Simulation summary

[B2GP-PLYP-D3(BJ)//ωB97X-D3(BJ)] the gas-phase dissociative electron attachment e⁻ + CH2Br → CHBr + H⁻ (remark: not checked against measurements; a ground state's spin is unsure): thermochemical onset at 0 K = 3.90 eV
[transition-state theory with Eckart tunneling on PBE0-D3(BJ)//ωB97X-D3(BJ) (ωB97X-V for some structures)] gas-phase reaction MoOF4 + Si(OH)3(Si(OH)3) → MoO(Si(OH)3)F3 + SiF(OH)3, second reactant: a molecular model of an oxygen vacancy, which is an Si-Si bond; surface modeled: silica (remark: not checked against measurements; another of the model's groups binds in the highest saddle, which may lie too low): log10 of the high-pressure-limit rate constant (cm³ molecule⁻¹ s⁻¹) at 100 °C = -25.6, log10 of the high-pressure-limit rate constant (cm³ molecule⁻¹ s⁻¹) at 200 °C = -23.7, log10 of the high-pressure-limit rate constant (cm³ molecule⁻¹ s⁻¹) at 300 °C = -22.3, log10 of the high-pressure-limit rate constant (cm³ molecule⁻¹ s⁻¹) at 400 °C = -21.4